Simulation summary

Crystal  Space group  Theory  Computed Eg [eV]
Cs2ZnH4  Pnma, no. 62  HSE06  4.96